First-principles data

We ran TASK on a near-interface oxygen interstitial in a-HfO2/ML-MoS2 (0.2 Å into the monolayer MoS2 from interface 2, bonded to 1 Hf + 1 S at charge 0, bonded to 1 H + 2 Hf at charge -2) (remark: one site in one model; one charge is only metastable; the same calculation in HSE06 missed its lab check) and found that its energy separation from the monolayer MoS2 VBM up to the (0/-1) transition level is 2.10 eV.